Task: estimate the r²SCAN result for Ta$_{2}$CoZn$_{2}$O$_{8}$ in C2/c.
Answer: formation enthalpy -2.36 eV/atom

Task: estimate the r2SCAN+rVV10 result for Sb$_{3}$AsTe$_{2}$ in C2/c.
Answer: formation enthalpy 0.05 eV/atom

Task: estimate the r²SCAN result for Sn$_{2}$RhMg in Cmcm.
Answer: formation enthalpy -0.40 eV/atom

Task: estimate the r²SCAN result for Zr$_{2}$HfN$_{4}$ in Pnma.
Answer: formation enthalpy -1.75 eV/atom